DFT results

Na2LiRhH6 in P-3m1, no. 164, neutral point defect V_{Li}, 60-atom cell, from the pure elements by SevenNet-l3i5+D3(BJ) (machine-learned potential) -> ΔE_f 1.63 eV
Au3Cu2 in C2/m, no. 12, (001) slab, 8.9 Å film by BEEF-vdW (remark: doubtful: the k-mesh, or the interpolation on it, may be too coarse) -> work function φ 5.08 eV
Hg4Zn2Se3Te3 in Pm, Sb substituting for Te (next to 4 Hg), 1 in 6 by r2SCAN (remark: doubtful: the moment doesn't fit the electron count, so bands are partly filled on this k-mesh) -> total spin moment per cell 0.630 μB, largest local spin magnetic moment μ_spin 0.144 μB
CaPt3B in Pm by LDA -> density of states within about 0.4 eV of the Fermi energy 0.344 states/eV per atom
PtGeSb in P2_1/c, no. 14, (001) slab, 8.8 Å film by LDA (remark: doubtful: it includes the strain energy of another functional's geometry) -> E_surf 1.18 J/m2
D022 TaPd3 in I4/mmm, Rh substituting for Ta, 1 in 9 by r2SCAN+SOC -> density of states within about 0.4 eV of the Fermi energy 0.448 states/eV per atom
MgNi5, (010) film, about 11 Å thick, with Pt for the outermost Ni by PBEsol -> work function φ 5.44 eV
Ti3Sn in Cmcm, no. 63 by r2SCAN -> V/N 17.8 Å³ per atom
ZrRuIn, (010)-cut slab, about 12 Å thick ({001} on the underlying tetragonal axes), with Ga for the outermost In by PBEsol -> work function φ 3.36 eV
Hf2CoAu in P2_1/m, no. 11, (010) slab, 8.3 Å film by HISS -> density of states within about 0.2 eV of the Fermi energy 0.529 states/eV per atom
Tl2WBr6 in I4/m, no. 87, (101) slab, 17.6 Å film by PBEsol -> E_surf 0.07 J/m2
WMo3Se4Te4, neutral point defect Mo_{Se} (site 3 of 4) in a sheet, 72-atom cell by rMS-RPBEl -> calculated energy gap between occupied and unoccupied states 0.423 eV
TlIn4I5 in R-3m, neutral In vacancy (site 1 of 2), 30-atom cell, from the pure elements by PET-OMat-S (machine-learned potential) -> ΔE_f 0.42 eV
KAsS3 in P21, neutral As vacancy, 30-atom cell, from the pure elements by PBEsol -> ΔE_f 1.72 eV
MgSc3Ni2 in P4/mmm by PET-OMat-S (machine-learned potential) -> E_form -0.36 eV per atom
LaRh6Ge3As in P-6m2, no. 187, point defect Pb_{Ge}, 1 in 9 by HSEsol -> density of states within about 0.4 eV of the Fermi energy 0.255 states/eV per atom
ordered Ga0.8Al0.2Sb in I-4, no. 82, (100) slab, 4.8 Å film by HSE06 -> electron affinity (EA) 4.20 eV
Nb5Te4 in I4/m, no. 87, point defect La_{Nb} (12-fold site), 1 in 15 by HSE06 -> ΔE_sub 1.79 eV
Ga2Al2N3P in R3m, no. 160 by HSE06 -> density of states within about 0.4 eV of the Fermi energy 0.068 states/eV per atom
Ba2NiB2O6 in C2/m, no. 12, (010) slab, 7.9 Å film by AM05 -> largest local spin magnetic moment μ_spin 1.581 μB
Hf4InC2Sb in P-6m2, no. 187, (11-20) slab, 5.0 Å film by r2SCAN -> calculated E_gap 0.00 eV
YSc2InN4 in Cmmm, no. 65, neutral point defect V_{In}, 32-atom cell, from the pure elements by PBEsol (remark: doubtful) -> ΔE_f 5.42 eV
Sc2ZrCo3 in P4/mmm, no. 123 by r2SCAN -> cell parameter a 3.168 angstrom, c lattice constant 9.502 angstrom, calculated density 6.234 g/cm³, nearest-neighbor distance averaged over all atoms 2.722 angstrom, minimum distance between any two atoms 2.718 angstrom
ordered Pt3Al0.5In0.5 in Fm-3m, no. 225 by PBEsol -> V/N 15.3 Å³ per atom